[DFT (r2SCAN)] CaHg2ZnS4 (space group No. 156): formation energy from the elements = -0.8 eV per atom